Relaxed structures from a DFT study of interstitial Ta in Ga7AlAs8 (F-43m)

They can include metastable forms and reference structures, such as a clean host or a free molecule. Learned potentials proposed many of the starting structures, and made any amorphous part.

A periodic cell (Al4As32Ga28Ta, atomic moments summing to 0.6 μB), relaxed in r2SCAN:
65
Lattice="0 11.3396 0 -11.3396 0 0 0 0 11.3396" pbc="T T T"
Ga -8.465 2.849 0.007
Ga -2.808 2.834 0.006
Al -11.298 5.674 -0.001
Ga -2.774 8.503 0.05
Ga -0.009 11.299 0.02
Ga -5.675 5.625 0.055
As -7.06 1.413 1.403
As -1.405 1.408 1.425
As -4.228 4.23 1.446
As -9.895 4.256 1.418
As -7.073 7.096 1.405
As -1.365 7.075 1.438
As -9.894 9.913 1.403
As -4.238 9.917 1.406
Ga -8.523 0.029 2.811
Ga -11.332 2.847 2.828
Ga -5.665 2.827 2.849
Ga -8.466 5.668 2.825
Ga -2.809 5.67 2.84
Ga -11.31 8.509 2.839
Ga -5.644 8.481 2.818
Ga -2.829 11.317 2.828
As -7.058 9.954 4.139
As -9.923 1.435 4.242
As -9.933 7.038 4.245
As -4.235 7.081 4.244
As -1.407 9.92 4.244
As -4.22 1.422 4.255
As -7.059 4.276 4.262
As -1.406 4.251 4.267
Ga -8.601 8.534 5.529
Al -0.023 0.039 5.635
Ga -5.655 0.064 5.614
Ga -8.521 2.869 5.646
Ga -2.828 2.848 5.7
Al -5.637 5.698 5.685
Ga -0.01 5.657 5.713
Ga -2.832 8.493 5.664
As -10.024 9.967 7.047
As -1.406 1.43 7.095
As -7.057 1.539 7.061
As -9.897 4.273 7.099
As -4.24 4.268 7.1
As -6.972 7.137 7.137
As -1.417 7.093 7.095
Ta -7.116 9.92 7.1
As -4.221 9.889 7.127
Ga -2.831 0.01 8.521
Ga -8.612 0.154 8.474
Ga -11.311 2.839 8.505
Ga -5.644 2.858 8.541
Ga -2.776 5.628 8.509
Ga -8.464 5.718 8.499
Ga 0 8.504 8.511
Ga -5.432 8.365 8.659
As -4.234 1.43 9.935
As -1.369 4.239 9.939
As -7.071 4.272 9.926
As -9.908 7.101 9.912
As -6.973 9.884 9.877
As -1.416 9.92 9.924
As -9.936 1.434 9.978
As -4.125 6.969 10.048
Ga -8.463 8.517 11.291
Al -5.638 11.332 11.319

A periodic cell (Al4As32Ga28Ta, charge -1), relaxed in r2SCAN with forces of up to 0.17 eV/Å left:
65
Lattice="0 11.3396 0 -11.3396 0 0 0 0 11.3396" pbc="T T T"
Ga -0.448 0.402 0.404
As -10.142 10.158 1.25
As -7.092 1.398 1.376
As -9.957 4.213 1.387
As -4.341 4.318 1.41
As -1.4 7.084 1.354
As -4.249 9.905 1.391
As -7.094 7.054 1.471
As -1.795 1.771 1.745
Ga -11.329 8.563 2.72
Ga -8.572 11.332 2.729
Ga -5.703 2.823 2.818
Ga -8.563 5.612 2.826
Ga -2.832 5.693 2.786
Ga -5.659 8.516 2.825
Ga -0.021 2.921 2.921
Ga -2.962 11.316 2.915
As -9.971 1.37 4.209
As -7.129 4.215 4.245
As -9.955 7.084 4.187
As -4.267 7.065 4.23
As -7.125 9.917 4.191
As -1.428 9.912 4.204
As -4.356 1.408 4.319
As -1.451 4.319 4.298
Ga -8.573 2.778 5.625
Al -5.678 5.626 5.638
Ga -8.489 8.442 5.59
Ga -2.854 8.515 5.613
Al -0.024 11.293 5.647
Ga -2.849 2.822 5.667
Ga -0.004 5.693 5.681
Ga -5.739 11.301 5.7
As -9.908 9.848 6.933
As -7.07 7.052 7.034
As -7.137 1.414 7.095
As -1.413 1.399 7.057
As -9.95 4.195 7.056
As -4.28 4.217 7.085
As -1.502 7.052 7.051
As -4.226 9.916 7.078
Ga -8.443 5.559 8.409
Ga -0.021 8.341 8.39
Ga -5.619 8.44 8.445
Ga -8.458 11.264 8.429
Ga -11.337 2.752 8.531
Ga -5.666 2.781 8.524
Ga -2.862 5.613 8.519
Ga -2.771 11.33 8.528
As -9.847 6.892 9.807
As -4.253 1.37 9.924
As -7.095 4.188 9.913
As -1.426 4.209 9.912
As -4.233 7.073 9.917
Ta -9.922 9.798 9.884
As -6.966 9.841 9.868
As -10.137 1.289 10.101
As -1.295 10.157 10.102
Ga -8.574 2.752 11.305
Ga -2.97 2.923 11.313
Al -11.332 5.644 11.288
Ga -5.733 5.692 11.312
Ga -8.428 8.336 11.318
Ga -2.769 8.559 11.282
Al -5.684 11.292 11.324

A periodic cell (Al4As32Ga28Ta, charge -1), relaxed in r2SCAN with forces of up to 0.11 eV/Å left:
65
Lattice="0 11.3396 0 -11.3396 0 0 0 0 11.3396" pbc="T T T"
Al -5.659 0.006 0.005
Ga -5.72 5.626 0.018
Ga -0.047 11.285 0.019
As -7.103 1.402 1.407
As -1.442 1.395 1.421
As -9.936 4.247 1.392
As -4.269 4.228 1.418
As -7.11 7.068 1.406
As -1.419 7.072 1.396
As -9.931 9.9 1.397
As -4.268 9.901 1.407
Ga -5.707 2.816 2.834
Ga -0.013 2.829 2.814
Ga -8.511 5.639 2.823
Ga -2.842 5.658 2.816
Ga -5.688 8.462 2.825
Ga -0.015 8.495 2.82
Ga -8.552 11.332 2.821
Ga -2.853 11.287 2.833
As -9.954 1.415 4.235
As -4.256 1.405 4.233
As -7.102 4.238 4.248
As -1.441 4.229 4.239
As -9.978 7.021 4.221
As -4.26 7.058 4.236
As -7.088 9.935 4.17
As -1.43 9.896 4.244
Ga -8.587 8.44 5.539
Ga -5.657 0.039 5.627
Al -0.031 0.001 5.632
Al -5.671 5.649 5.646
Ga -8.544 2.823 5.661
Ga -2.853 2.818 5.677
Ga -0.045 5.625 5.69
Ga -2.85 8.46 5.662
As -7.071 7.029 7.029
As -9.988 9.94 6.996
As -1.427 1.403 7.074
As -7.081 1.483 7.061
As -9.937 4.242 7.081
As -4.265 4.242 7.074
As -1.433 7.064 7.083
Ta -7.132 9.911 7.109
As -4.194 9.935 7.062
Ga -5.674 2.825 8.516
Ga -0.009 2.816 8.483
Ga -2.839 5.633 8.492
Ga -8.508 5.672 8.485
Ga -5.555 8.42 8.536
Ga -11.33 8.501 8.462
Ga -2.839 11.333 8.521
Ga -8.573 0.079 8.57
As -4.253 1.415 9.928
As -7.105 4.238 9.91
As -1.41 4.237 9.912
As -9.923 7.09 9.894
As -1.424 9.897 9.905
As -9.975 1.408 9.958
As -4.244 7.018 9.952
As -7.003 9.928 9.962
Ga -8.509 2.823 11.335
Ga -2.836 2.828 11.333
Al -11.336 5.672 11.309
Ga -8.492 8.505 11.298
Ga -2.846 8.495 11.332

A periodic cell (Al4As32Ga28Ta, charge +5), relaxed in r2SCAN:
65
Lattice="0 11.3396 0 -11.3396 0 0 0 0 11.3396" pbc="T T T"
As -1.444 1.448 1.383
As -7.067 1.484 1.36
As -9.886 4.306 1.358
As -4.274 4.291 1.425
As -7.079 7.091 1.423
As -1.456 7.079 1.381
As -9.913 9.93 1.389
As -4.29 9.906 1.375
Ga -8.302 0.035 2.818
Ga -3.042 0.022 2.815
Ta -0.011 0.014 2.811
Ga -5.672 2.857 2.819
Ga -0.003 3.062 2.796
Ga -8.505 5.689 2.822
Ga -2.849 5.694 2.83
Ga -11.334 8.328 2.815
Ga -5.674 8.515 2.826
As -9.931 1.44 4.249
As -7.077 4.285 4.212
As -4.279 7.088 4.227
As -1.44 9.922 4.248
As -4.29 1.462 4.273
As -1.458 4.285 4.263
As -9.898 7.072 4.275
As -7.075 9.907 4.269
Ga -5.677 0.009 5.662
Ga -2.853 2.859 5.674
Al -5.682 5.685 5.674
Ga -0.014 5.681 5.655
Ga -8.504 8.512 5.676
Al -0.012 0.011 5.835
Ga -8.364 3.006 5.801
Ga -2.987 8.374 5.806
As -7.079 1.412 7.087
As -1.454 1.458 7.097
As -9.957 4.287 7.089
As -4.257 4.275 7.069
As -7.09 7.107 7.071
As -1.405 7.082 7.089
As -9.905 9.913 7.099
As -4.274 9.96 7.092
Ga -8.504 0.011 8.486
Ga -2.846 0.022 8.491
Ga -0.011 2.849 8.484
Ga -5.67 2.88 8.48
Ga -8.494 5.701 8.481
Ga -2.864 5.687 8.491
Ga -5.674 8.502 8.489
Ga -0.005 8.514 8.482
As -4.282 1.414 9.89
As -9.887 1.473 9.877
As -7.083 4.289 9.889
As -1.392 4.295 9.879
As -9.96 7.085 9.889
As -4.256 7.109 9.909
As -1.455 9.906 9.879
As -7.07 9.965 9.887
Ga -11.338 0.02 11.113
Ga -2.998 3.027 11.146
Ga -8.357 8.37 11.154
Al -5.678 0.02 11.325
Ga -8.487 2.887 11.293
Ga -5.672 5.695 11.299
Al -0.012 5.692 11.323
Ga -2.849 8.512 11.32

A periodic cell (Al4As32Ga28Ta, charge +4, atomic moments summing to 0.6 μB), relaxed in r2SCAN:
65
Lattice="0 11.3396 0 -11.3396 0 0 0 0 11.3396" pbc="T T T"
As -7.071 1.438 1.384
As -1.49 1.413 1.396
As -9.888 4.254 1.383
As -4.265 4.259 1.427
As -1.45 7.04 1.384
As -7.072 7.065 1.429
As -9.918 9.837 1.396
As -4.287 9.877 1.387
Ga -8.353 0.005 2.824
Ga -3.03 0.005 2.812
Ga -5.666 2.827 2.826
Ga -11.328 2.977 2.822
Ga -8.502 5.661 2.826
Ga -2.846 5.664 2.836
Ga -11.329 8.298 2.815
Ga -5.666 8.484 2.839
Ta -11.337 11.331 2.806
As -7.058 4.27 4.213
As -4.263 7.065 4.244
As -1.437 9.891 4.245
As -9.925 1.405 4.327
As -4.286 1.431 4.282
As -1.442 4.256 4.266
As -9.898 7.043 4.28
As -7.075 9.889 4.267
Ga -2.841 2.831 5.677
Al -5.666 5.662 5.681
Ga -0.008 5.657 5.672
Ga -8.5 8.488 5.676
Ga -5.671 11.319 5.673
Ga -8.362 2.968 5.771
Ga -2.917 8.41 5.753
Al -11.334 11.333 5.838
As -7.073 1.393 7.089
As -1.45 1.424 7.108
As -4.249 4.244 7.079
As -9.936 4.256 7.09
As -7.087 7.079 7.077
As -1.407 7.064 7.092
As -9.904 9.878 7.109
As -4.264 9.92 7.094
Ga -5.659 2.843 8.494
Ga -0.001 2.824 8.486
Ga -8.487 5.671 8.495
Ga -2.85 5.664 8.492
Ga -5.667 8.477 8.492
Ga 0 8.481 8.499
Ga -8.504 11.328 8.487
Ga -2.849 11.331 8.499
As -9.892 1.437 9.891
As -4.268 1.388 9.911
As -7.078 4.251 9.905
As -1.385 4.267 9.883
As -9.943 7.061 9.911
As -4.247 7.082 9.913
As -7.063 9.942 9.884
As -1.444 9.886 9.893
Ga -2.951 2.975 11.183
Ga -8.358 8.378 11.185
Ga -11.334 11.336 11.159
Ga -8.483 2.841 11.311
Ga -5.665 5.668 11.31
Al 0.001 5.652 11.336
Ga -2.841 8.487 11.33
Al -5.675 11.326 11.336

A periodic cell (Al4As32Ga28Ta, charge +2, atomic moments summing to 1.9 μB), relaxed in r2SCAN:
65
Lattice="0 11.3396 0 -11.3396 0 0 0 0 11.3396" pbc="T T T"
Al -5.671 0.037 0.041
Ga -0.038 0.029 0.001
Ga -2.884 2.83 0.035
Ga -2.841 8.555 0.002
As -7.107 1.444 1.438
As -1.425 1.446 1.439
As -9.944 4.287 1.424
As -4.265 4.279 1.447
As -1.423 7.097 1.424
As -4.261 9.944 1.439
As -9.93 9.978 1.449
Ta -9.908 7.146 1.46
As -7.06 7.113 1.451
Ga -2.864 0.046 2.841
Ga -5.662 2.833 2.844
Ga -8.493 0.047 2.896
Ga -0.025 2.863 2.878
Ga -2.846 5.673 2.882
Ga -5.66 8.559 2.897
Ga -8.384 5.59 2.978
Ga -0.113 8.654 2.994
As -9.949 1.438 4.285
As -4.263 1.438 4.278
As -7.049 4.195 4.344
As -1.435 4.267 4.288
As -9.922 7.115 4.315
As -4.271 7.098 4.284
As -7.088 9.961 4.291
As -1.511 9.995 4.349
Ga -5.671 0.029 5.699
Al -0.011 0.03 5.717
Ga -8.55 2.833 5.727
Ga -2.848 2.847 5.695
Al -5.677 5.694 5.717
Ga -0.036 5.67 5.705
Ga -2.881 8.498 5.73
Ga -8.486 8.565 5.716
As -7.095 1.44 7.108
As -1.432 1.438 7.105
As -9.94 4.281 7.125
As -4.268 4.264 7.099
As -7.107 7.107 7.118
As -1.428 7.105 7.123
As -9.938 9.942 7.12
As -4.266 9.951 7.118
Ga -2.85 0.037 8.52
Ga -8.541 0.057 8.505
Ga -5.669 2.847 8.518
Ga -0.013 2.836 8.511
Ga -8.497 5.671 8.541
Ga -2.876 5.688 8.506
Ga -5.656 8.505 8.506
Ga -0.029 8.541 8.537
As -4.277 1.427 9.945
As -1.51 4.198 9.885
As -7.08 4.264 9.935
As -7.035 10.013 9.867
As -1.437 9.959 9.932
As -9.939 1.447 9.955
As -9.962 7.079 9.965
As -4.256 7.111 9.951
Ga -8.389 8.65 11.247
Ga -8.494 2.865 11.338
Al -0.139 5.569 11.259
Ga -5.667 5.668 11.338

A periodic cell (Al4As32Ga28Ta, charge +1, atomic moments summing to 1.3 μB), relaxed in r2SCAN:
65
Lattice="0 11.3396 0 -11.3396 0 0 0 0 11.3396" pbc="T T T"
Ga -2.849 8.504 0.006
Al -5.704 11.328 0.001
Ga -5.533 5.573 0.058
Ga -8.631 8.66 0.069
As -7.136 1.397 1.39
As -1.454 1.403 1.406
As -9.969 4.225 1.396
As -7.124 7.084 1.37
As -1.451 7.055 1.391
As -4.273 9.922 1.391
As -4.249 4.16 1.469
As -10.039 9.954 1.477
Ga -8.541 0.006 2.836
Ga -5.744 2.776 2.84
Ga -0.034 2.817 2.823
Ga -8.555 5.645 2.786
Ga -2.86 5.661 2.829
Ga -5.68 8.503 2.791
Ga -0.077 8.451 2.843
Ga -2.869 11.328 2.821
As -9.975 1.394 4.245
As -4.295 1.389 4.242
As -7.135 4.236 4.213
As -1.459 4.23 4.23
As -9.961 7.061 4.219
As -4.306 7.058 4.226
As -7.122 9.898 4.216
As -1.47 9.899 4.239
Ga -8.536 2.808 5.626
Ga -2.873 2.812 5.644
Al -5.705 5.618 5.63
Ga -0.06 5.663 5.627
Ga -8.573 8.506 5.622
Ga -2.871 8.46 5.635
Ga -5.73 11.325 5.641
Al -0.057 11.317 5.649
As -10.044 4.16 7.015
As -4.282 4.231 7.048
As -7.153 7.043 6.971
As -9.967 9.914 7.049
As -4.269 9.924 7.038
As -7.125 1.411 7.066
As -1.473 1.387 7.065
As -1.444 7.074 7.07
Ga -8.631 5.558 8.31
Ga -5.636 8.533 8.411
Ga -8.574 0.001 8.457
Ga -5.686 2.829 8.469
Ga -0.074 2.775 8.511
Ga -2.844 5.612 8.453
Ga -0.014 8.499 8.476
Ga -2.876 11.33 8.502
As -9.962 1.398 9.908
As -4.302 1.402 9.911
As -1.448 4.229 9.905
As -7.114 4.251 9.897
As -4.195 7.042 9.912
As -9.941 7.066 9.906
Ta -7.111 7.084 9.868
As -1.449 9.903 9.897
As -7.154 9.981 9.917
Ga -8.551 2.827 11.325
Ga -2.857 2.801 11.311
Al -0.028 5.637 11.325
Ga -0.06 11.338 11.315

A periodic cell (Al4As32Ga28Ta, charge +3, atomic moments summing to 1.3 μB), relaxed in r2SCAN:
65
Lattice="0 11.3396 0 -11.3396 0 0 0 0 11.3396" pbc="T T T"
As -7.189 1.302 1.343
As -1.4 1.411 1.4
As -4.263 4.238 1.391
As -9.907 4.254 1.408
As -7.091 7.105 1.402
As -1.35 7.142 1.35
As -9.921 9.919 1.411
As -4.245 9.925 1.424
Ga -5.864 2.759 2.628
Ga -2.73 5.805 2.738
Ga -2.801 0.002 2.805
Ga -11.313 2.811 2.787
Ga -8.509 5.706 2.798
Ga -11.318 8.523 2.841
Ga -5.689 8.513 2.806
Ga -8.551 11.299 2.881
As -4.245 1.464 4.246
Ta -4.222 4.146 4.218
As -7.083 4.256 4.246
As -1.422 9.922 4.246
As -9.933 1.427 4.26
As -1.387 4.234 4.263
As -9.914 7.089 4.251
As -4.274 7.077 4.277
As -7.073 9.918 4.257
Ga -5.689 0.012 5.69
Ga -8.51 2.81 5.696
Ga -11.321 5.702 5.699
Ga -8.512 8.52 5.672
Ga -2.805 8.514 5.691
Al -11.313 11.304 5.656
Al -5.769 5.768 5.769
Ga -2.628 2.76 5.862
As -7.098 1.41 7.099
As -9.918 4.254 7.085
As -4.246 4.257 7.082
As -7.15 7.124 7.149
As -1.401 7.105 7.092
As -9.914 9.918 7.09
As -4.257 9.919 7.075
As -1.344 1.303 7.188
Ga -11.303 2.841 8.524
Ga -5.694 2.81 8.51
Ga -8.535 5.666 8.536
Ga -2.799 5.707 8.509
Ga -11.324 8.514 8.509
Ga -5.672 8.518 8.513
Ga -8.507 11.327 8.508
Ga -2.88 11.299 8.552
As -9.92 1.401 9.92
As -4.258 1.428 9.935
As -7.084 4.254 9.918
As -1.41 4.254 9.906
As -9.93 7.095 9.93
As -4.25 7.089 9.917
As -7.089 9.918 9.915
As -1.41 9.92 9.923
Ga -8.524 2.842 11.302
Ga -2.787 2.813 11.316
Al -11.315 5.65 11.315
Ga -5.7 5.702 11.322
Ga -8.509 8.514 11.325
Ga -2.841 8.525 11.32
Ga -11.331 11.33 11.333
Al -5.656 11.304 11.313

A periodic cell (Al4As32Ga28Ta, charge +1, atomic moments summing to 1.3 μB), relaxed in r2SCAN:
65
Lattice="0 11.3396 0 -11.3396 0 0 0 0 11.3396" pbc="T T T"
Ga -11.327 0.024 0.02
Al -5.663 0.005 0.022
Ga -2.83 2.837 0.005
Ga -5.643 5.679 0.02
Ga -8.532 2.807 0.05
Ga -2.859 8.476 0.052
As -7.077 1.415 1.438
As -1.413 1.425 1.424
As -9.922 4.265 1.423
As -4.242 4.253 1.424
As -7.078 7.096 1.411
As -1.403 7.084 1.423
As -9.911 9.928 1.412
As -4.253 9.93 1.438
Ga -8.514 0.015 2.838
Ga -2.831 0.011 2.839
Ga -11.323 2.828 2.828
Ga -5.657 2.836 2.84
Ga -8.472 5.651 2.821
Ga -2.841 5.683 2.828
Ga -5.653 8.494 2.838
Ga -0.018 8.534 2.821
As -1.48 4.187 4.22
As -7.065 4.258 4.249
As -9.928 7.08 4.176
As -1.41 9.943 4.248
As -7.055 9.953 4.236
As -9.919 1.429 4.266
As -4.253 1.414 4.264
As -4.237 7.089 4.266
Ga -0.068 5.598 5.504
Ga -8.431 8.572 5.615
Ga -5.657 0.01 5.696
Al -0.02 0.024 5.664
Ga -2.858 2.808 5.716
Ga -8.482 2.855 5.659
Al -5.642 5.647 5.663
Ga -2.81 8.524 5.658
As -7.078 1.436 7.096
As -1.403 1.429 7.103
As -9.907 4.282 7.088
As -4.237 4.264 7.103
Ta -9.891 7.115 7.092
As -6.983 7.078 7.108
As -1.383 7.101 7.089
As -4.229 9.928 7.095
As -9.932 10.019 7.108
Ga -8.473 0.025 8.538
Ga -2.841 0.032 8.509
Ga -5.636 2.828 8.508
Ga 0 2.86 8.518
Ga -2.806 5.668 8.519
Ga -5.638 8.533 8.54
Ga -8.313 5.591 8.589
Ga -0.077 8.694 8.593
As -9.919 1.43 9.927
As -4.252 1.417 9.943
As -1.414 4.253 9.936
As -9.92 7.09 9.911
As -4.235 7.088 9.929
As -7.065 9.94 9.934
As -7.036 4.181 10.006
As -1.488 9.973 10.007
Al -0.002 5.666 11.335
Ga -8.488 8.519 11.322

A periodic cell (Al4As32Ga28Ta, atomic moments summing to 0.6 μB), relaxed in r2SCAN:
65
Lattice="0 11.3396 0 -11.3396 0 0 0 0 11.3396" pbc="T T T"
Al -5.65 0.016 0.021
Ga -8.531 2.833 0.046
Al -11.335 5.67 0.031
Ga -2.835 8.475 0.046
Ga -8.446 8.56 0.031
As -7.086 1.418 1.429
As -1.421 1.406 1.393
As -4.261 4.247 1.394
As -9.926 4.26 1.448
As -7.075 7.089 1.431
As -1.406 7.082 1.447
As -9.918 9.932 1.431
As -4.249 9.921 1.429
Ga -8.523 0.02 2.843
Ga -2.832 0.004 2.832
Ga -11.335 2.793 2.81
Ga -5.664 2.836 2.832
Ga -2.872 5.672 2.81
Ga -5.646 8.483 2.842
Ga -8.497 5.664 2.86
Ga -0.004 8.511 2.859
As -1.53 4.136 4.159
As -7.071 9.934 4.231
As -9.921 1.431 4.266
As -4.269 1.399 4.254
As -7.056 4.261 4.253
As -9.958 7.05 4.258
As -4.236 7.085 4.267
As -1.406 9.952 4.253
Ga -0.141 5.527 5.48
Al -0.011 0.027 5.676
Ga -2.875 2.79 5.709
Ga -8.498 2.873 5.654
Al -5.641 5.656 5.675
Ga -2.794 8.51 5.653
Ga -8.422 8.585 5.676
Ga -5.673 11.335 5.687
As -9.957 4.307 7.008
As -1.361 7.05 7.007
As -7.084 1.441 7.086
As -1.399 1.437 7.101
As -4.23 4.267 7.1
Ta -9.898 7.11 7.129
As -6.957 7.11 7.095
As -4.226 9.923 7.085
As -9.896 10.05 7.095
Ga -8.474 0.041 8.55
Ga -2.83 0.02 8.494
Ga -5.646 2.838 8.493
Ga -11.317 2.885 8.497
Ga -2.783 5.689 8.496
Ga -5.625 8.531 8.549
Ga -8.369 5.695 8.633
Ga -11.312 8.638 8.633
As -9.919 1.443 9.935
As -4.247 1.421 9.923
As -1.394 4.273 9.932
As -4.224 7.086 9.935
As -7.049 9.957 9.937
As -7.068 4.207 9.959
As -1.46 9.938 9.96
As -9.883 7.123 10.056
Ga -11.329 0.001 11.337
Ga -2.823 2.845 11.32
Ga -5.666 5.678 11.337

A periodic cell (Al4As32Ga28Ta, charge +2, atomic moments summing to 1.9 μB), relaxed in r2SCAN:
65
Lattice="0 11.3396 0 -11.3396 0 0 0 0 11.3396" pbc="T T T"
As -1.346 7.164 1.346
As -7.162 1.344 1.366
As -1.398 1.408 1.399
As -9.913 4.252 1.417
As -4.245 4.252 1.385
As -7.092 7.096 1.404
As -9.915 9.925 1.412
As -4.246 9.917 1.417
Ga -5.77 2.711 2.698
Ga -2.711 5.796 2.712
Ga -11.32 2.807 2.805
Ga -8.499 5.69 2.812
Ga -11.305 8.526 2.849
Ga -5.684 8.503 2.813
Ga -2.796 11.327 2.797
Ga -8.53 11.311 2.872
As -4.241 1.379 4.241
Ta -4.223 4.224 4.224
As -1.383 4.252 4.246
As -1.417 9.917 4.247
As -9.928 1.417 4.263
As -7.077 4.27 4.264
As -9.911 7.082 4.253
As -4.276 7.075 4.277
As -7.08 9.909 4.257
Ga -8.5 2.816 5.685
Ga -11.324 5.693 5.693
Ga -8.525 8.524 5.672
Ga -2.813 8.503 5.685
Al -11.329 11.316 5.663
Ga -5.69 11.329 5.691
Ga -2.697 2.712 5.771
Al -5.788 5.778 5.788
As -7.093 1.407 7.093
As -9.915 4.253 7.085
As -4.264 4.271 7.077
As -1.403 7.096 7.092
As -9.925 9.929 7.092
As -4.256 9.91 7.082
As -1.366 1.344 7.163
As -7.16 7.148 7.161
Ga -11.315 2.845 8.519
Ga -5.684 2.816 8.5
Ga -8.535 5.667 8.536
Ga -2.811 5.69 8.499
Ga -11.328 8.51 8.507
Ga -5.672 8.525 8.526
Ga -8.507 11.334 8.507
Ga -2.872 11.311 8.531
As -9.918 1.414 9.919
As -4.262 1.418 9.929
As -7.083 4.253 9.916
As -1.417 4.251 9.913
As -9.935 7.092 9.936
As -4.252 7.082 9.912
As -7.092 9.929 9.925
As -1.411 9.925 9.916
Ga -8.518 2.846 11.315
Ga -2.804 2.807 11.322
Al -11.323 5.649 11.323
Ga -5.692 5.693 11.325
Ga -8.506 8.51 11.329
Ga -2.849 8.527 11.305
Ga -11.328 11.334 11.329
Al -5.663 11.315 11.329

A periodic cell (Al8As64Ga56Ta, charge +3, atomic moments summing to 1.3 μB), relaxed in r2SCAN:
129
Lattice="-11.3396 0 11.3396 0 11.3396 11.3396 -11.3396 11.3396 0" pbc="T T T"
As -1.438 1.404 1.414
As -4.267 4.233 1.41
As -7.083 7.083 1.438
As -9.923 9.92 1.435
Ga -8.506 5.669 2.855
Ga -11.334 8.497 2.856
As -1.543 4.129 4.138
As -4.265 1.401 4.243
As -7.085 4.257 4.265
As -9.919 7.084 4.265
As -4.252 7.083 4.267
As -12.75 9.915 4.264
As -7.089 9.917 4.26
As -9.926 12.745 4.262
Ga -0.132 5.465 5.471
Ga -8.507 2.847 5.676
Ga -11.336 5.668 5.677
Al -5.677 5.674 5.68
Ga -14.159 8.496 5.679
Ga -8.504 8.5 5.679
Al -11.332 11.322 5.679
Ga -16.992 11.355 5.706
Ga -14.222 14.12 5.715
As -7.086 1.429 7.091
As -9.921 4.256 7.093
As -4.252 4.262 7.09
As -12.749 7.082 7.093
As -7.089 7.083 7.091
As -1.369 7.062 7.067
As -15.581 9.917 7.091
As -9.921 9.912 7.092
As -4.252 9.912 7.091
As -12.747 12.744 7.089
As -7.09 12.744 7.091
As -9.944 15.593 7.067
Ga -11.337 2.847 8.506
Ga -14.161 5.668 8.505
Ga -8.505 5.671 8.507
Ga -11.336 8.5 8.507
Ga -5.679 8.496 8.502
Ga -14.17 11.339 8.524
Ga -8.506 11.32 8.503
Ga -17.002 14.18 8.524
Ga -11.372 14.156 8.543
Ga -14.169 16.975 8.538
Ga -16.981 8.543 8.555
Ga -19.802 11.367 8.552
Ga -8.373 16.922 8.632
Ga -0.071 8.672 8.676
As -9.924 1.427 9.928
As -12.751 4.255 9.926
As -7.089 4.253 9.922
As -15.58 7.081 9.928
As -9.923 7.084 9.92
As -4.254 7.083 9.917
As -18.407 9.941 9.948
As -12.754 9.917 9.923
As -7.087 9.913 9.922
As -9.918 12.744 9.921
As -15.588 12.758 9.928
As -4.26 12.753 9.934
As -12.759 15.58 9.947
As -1.513 9.997 10.005
As -7.027 15.512 9.989
As -9.923 18.434 9.957
Al -11.333 5.672 11.33
Ga -14.169 8.517 11.347
Ga -8.508 8.495 11.328
Ga -11.354 11.335 11.341
Al -5.679 11.325 11.334
Ga -19.829 14.177 11.347
Ga -17.006 16.989 11.34
Ga -16.992 5.697 11.362
Ga -19.799 8.545 11.375
Ga -22.649 11.362 11.37
Al -16.988 11.358 11.363
Ga -8.539 14.144 11.377
Ga -14.183 14.159 11.358
Al -11.365 16.979 11.369
Ga -14.206 19.801 11.383
As -9.927 4.254 12.754
As -12.749 7.081 12.753
As -7.09 7.083 12.751
As -15.588 9.922 12.763
As -9.919 9.914 12.752
As -4.259 9.923 12.761
As -7.079 12.749 12.756
As -18.424 12.757 12.761
As -12.751 12.757 12.764
As -15.586 15.591 12.763
As -9.919 15.597 12.772
As -12.748 18.424 12.774
Ga -14.223 5.705 14.128
Ga -22.645 14.123 14.133
Ga -17.001 8.52 14.187
Ga -11.372 8.535 14.163
Ga -19.827 11.341 14.183
Ga -14.184 11.351 14.165
Ga -8.539 11.369 14.151
Ga -16.992 14.158 14.165
Ga -11.348 14.178 14.183
Ga -5.689 14.177 14.187
Ga -19.808 16.966 14.162
Ga -14.17 16.997 14.184
Ga -16.98 19.804 14.154
Ga -14.169 22.654 14.189
As -7.026 9.982 15.52
As -9.944 7.06 15.602
As -12.759 9.941 15.585
As -15.586 12.756 15.597
As -9.921 12.766 15.602
As -18.405 15.58 15.587
As -12.753 15.594 15.601
As -15.583 18.425 15.605
Ga -8.377 8.626 16.929
Ga -14.169 8.533 16.98
Ga -17.006 11.334 16.996
Al -11.366 11.364 16.984
Ga -19.809 14.156 16.974
Ga -14.171 14.178 17.004
Al -16.988 16.98 16.986
As -9.923 9.951 18.439
As -12.75 12.766 18.43
As -15.584 15.597 18.432
Ta -21.323 18.402 18.414
As -18.401 18.43 18.435
Ga -14.206 11.376 19.811
Ga -16.98 14.146 19.813
Ga -14.168 14.179 22.665
